Calculated properties

Compound; Space group; System; Method; Remark; Highest zone-center phonon frequency [cm⁻¹]
Mo2SiP; P4mm; -; PET-OMat-S (machine-learned potential); without LO-TO splitting; 358
Zn2ScGa3O8; #166; -; PBEsol; without LO-TO splitting; 666
La2P; I41/amd; -; MACE-MPA-0 (machine-learned potential); without LO-TO splitting; 232
LiCu2BiS4; I-42m; -0.75% biaxial strain in the (001) plane; HSE06; without LO-TO splitting; 390
ordered Ga0.8Al0.2N; #119; -; PBEsol; without LO-TO splitting; 760
MgSc2In; #123; -; BEEF-vdW; without LO-TO splitting; 254
CoCuIn2; #44; -; MACE-MPA-0 (machine-learned potential); without LO-TO splitting; 236
CuZnAs; #186; -; PBEsol; without LO-TO splitting; 236